formula & method & remark & energy at the step's foot relative to the terrace [eV] \\
\hline
Al monomer at an A step (square microfacet) on Rh(111) & RPBE & - & -1.049 \\
a single Hf adatom at a close-packed step of V(110) & RPBE & - & -0.909 \\
a single Sn adatom at a B step (with a triangular microfacet) of Au(111) & PBEsol & - & -0.615 \\
single Mn adatom at a close-packed step on the Pt(100) surface & r²SCAN+rVV10 & - & -0.280 \\
individual Co adatom at the Ag(111) B-step with triangular microfacets & PBEsol & - & -0.729 \\
individual Nb adatom at the Ru(0001) B-step with triangular microfacets & PBEsol & - & -0.760 \\
individual Sn adatom at the Hf(0001) B-step with triangular microfacets & RPBE & the program warned about an electronic state & -0.572 \\
Nb monomer at an A step (square microfacet) on Ir(111) & PBEsol & - & -1.517 \\
single Hf adatom at a close-packed step on the W(110) surface & r²SCAN+rVV10 & the program warned about an electronic state; the slab's magnetism may be an artefact & -0.946 \\
Cr monomer at an A step (square microfacet) on Cu(111) & RPBE & - & -0.514 \\
a single Ta adatom at a B step (with a triangular microfacet) of Re(0001) & RPBE & - & -0.882 \\
individual Bi adatom at the Zn(0001) B-step with triangular microfacets & PBEsol & the adatom is metastable, as it's lower once it enters or rearranges the surface & -0.762 \\
single In adatom at a close-packed step on the Nb(110) surface & r²SCAN+rVV10 & the program warned about an electronic state; the slab's magnetism may be an artefact & -0.930 \\
Mn monomer at an A step (square microfacet) on Al(111) & PBEsol & the adatom is metastable, as it's lower once it enters or rearranges the surface & -1.091 \\
Mg monomer at an A step (square microfacet) on Co(0001) & RPBE & the program warned about an electronic state & -0.428 \\
Pd monomer at an A step (square microfacet) on Os(0001) & RPBE & - & -0.931 \\